Calculated properties

Formula	System	Method	Remark	Adsorption energy, negative when adsorption is favourable [eV]
AlMe2Cl adsorbed on bare Pt(111)	coverage 0.94 per nm², intact	RPA@PBEsol//r2SCAN+rVV10	not checked against measurements; partly dissociated, with a bond stretched by over 18%; counts from the monomer, though the vapour can be largely dimers	-2.23